nickel tin arsenide (Ni8SnAs2) [P-1, No. 2], (001) surface plane, 12.0 Å thick film | DFT-HSE06 | E_vac − E_F 4.93 eV
Co6BSn2 [Fm-3m], (111) surface, 8.6 Å film | r2SCAN+rVV10 | E_vac − E_F 4.49 eV
BaCaZn [C2/m], (010) surface, 6.7 Å film | DFT-r2SCAN | E_vac − E_F 2.45 eV
In-Ga-Bi compound InGa4Bi, thin (11-20)-oriented layer, thickness ≈ 7 Å, Zn substituted for the outermost Ga | DFT-HSE06 (remark: doubtful) | E_vac − E_F 4.08 eV
ordered HfS1.5Te0.5 [Pm, No. 6], ultrathin sheet, 1 monolayer | DFT (LDA) (remark: doubtful) | E_vac − E_F 5.21 eV
Ti-Rh compound Ti2Rh3, thin (001)-oriented layer, thickness ≈ 8 Å, Ni substituted for the outermost Rh | DFT-HSE06 | E_vac − E_F 5.09 eV
lanthanum gallium silicide (La3GaSi) [P2_1/m, No. 11], (010) surface plane, 4.9 Å thick film | MS1 | E_vac − E_F 2.69 eV
LaRuSi2 [P21/m], (010) surface, 4.1 Å film | DFT-PBEsol | E_vac − E_F 3.47 eV
Ti-Ta compound Ti3Ta [Imm2, No. 44], (100) surface plane, 7.0 Å thick film | DFT-HSE06 | E_vac − E_F 3.26 eV
Hf-Fe-Rh compound Hf3FeRh2 [P4/mmm, No. 123], (101) surface plane, 11.9 Å thick film | DFT-r2SCAN (remark: doubtful) | E_vac − E_F 3.71 eV
Rh-Pd-Bi compound RhPdBi4 [P4/mmm, No. 123], (101) surface plane, 15.4 Å thick film | DFT-HSE06 | E_vac − E_F 4.20 eV
W-Ir-Co compound WIrCo2 [Cmcm, No. 63], (110) surface plane, 9.1 Å thick film | r2SCAN+rVV10 | E_vac − E_F 5.09 eV
Co-Ga compound Co3Ga [I4/mmm, No. 139], (100) surface plane, 5.4 Å thick film | DFT-HSE06 (remark: doubtful) | E_vac − E_F 4.20 eV
Hf-Mn-Fe compound Hf5MnFe4 [P4/mmm, No. 123], (110) surface plane, 8.8 Å thick film | r2SCAN+rVV10 | E_vac − E_F 4.56 eV
Ti-Ta compound TiTa [P4/nmm, No. 129], (001) surface plane, 12.9 Å thick film | DFT-HSE06 | E_vac − E_F 3.26 eV
platinum nickel silicide (PtNi3Si4) [P2_1/m, No. 11], (001) surface plane, 11.3 Å thick film | DFT-PBEsol | E_vac − E_F 4.58 eV
Ta4TiC5 [Immm], (010) surface, 8.8 Å film | GAM | E_vac − E_F 3.43 eV
Fr2WOCl5 [I4mm, No. 107], (100) surface plane, 7.1 Å thick film | DFT-HSE06 | E_vac − E_F 4.62 eV
Ti2GaGe3, (010) film, about 11 Å thick (on the ordered crystal's own axes) | DFT-HSE06 | E_vac − E_F 4.54 eV
SrAg2SbAs [P4/nmm, No. 129], (100) surface plane, 9.2 Å thick film | r2SCAN+SOC | E_vac − E_F 4.33 eV
barium phosphide (Ba2P) [Fd-3m, No. 227], (001) surface plane, 13.1 Å thick film | DFT (LDA) | E_vac − E_F 2.46 eV
ZrTi2Ru3 [P4/mmm], (110) surface, 4.4 Å film | GAM | E_vac − E_F 4.05 eV
Fe-Co-Pd-Ni compound Fe5Co3PdNi [P4mm, No. 99], (110) surface plane, 3.8 Å thick film | HISS | E_vac − E_F 4.20 eV
zirconium selenide (Zr3Se), thin (110)-oriented layer, thickness ≈ 8 Å, Hf substituted for the outermost Zr | DFT-r2SCAN | E_vac − E_F 3.34 eV
ordered Sn0.5Ge0.5Se2, Bi replacing Sn (Bi_Sn) in a sheet, 1 of 4 replaced | DFT-r2SCAN | E_vac − E_F 6.07 eV
Pd-Cu-Zn-Al compound PdCuZnAl, thin (110)-oriented layer, thickness ≈ 11 Å, Ga substituted for the outermost Al | DFT-HSE06 | E_vac − E_F 4.74 eV
Au-Al compound Au5Al, thin (10-10)-oriented layer, thickness ≈ 13 Å, indexed as {11-20} in the underlying hexagonal cell, Hg substituted for the outermost Au | HISS | E_vac − E_F 4.53 eV
RuFeIr3, (001) film, about 10 Å thick (on the ordered crystal's own axes), with Pt for the outermost Ir | DFT-r2SCAN (remark: doubtful) | E_vac − E_F 5.20 eV
ordered Ba1.5Ca0.5Mg [P4/mmm, No. 123], (110) surface plane, 9.0 Å thick film | DFT-PBEsol | E_vac − E_F 2.57 eV
Pt-Cu compound PtCu2 [I4_1/amd, No. 141], (001) surface plane, 16.7 Å thick film | DFT-HSE06 | E_vac − E_F 5.26 eV
Mg-Sc-Co compound Mg2Sc2Co [I4/mmm, No. 139], (101) surface plane, 12.3 Å thick film | DFT (LDA) | E_vac − E_F 3.07 eV
chromium zirconium tantalum carbide (CrZrTaC3) [Imm2, No. 44], (010) surface plane, 4.5 Å thick film | HSEsol | E_vac − E_F 3.63 eV